Calculated properties

r2SCAN predicts that MgAu₂Al (Fm-3m) has a density of 11.10 g/cm³, a cohesive energy of 3.52 eV/atom and a states at Fermi level of 0.25 per eV per atom. r2SCAN gives BaBiS₂F (Aem2) an electronic permittivity by r2SCAN of 7.53.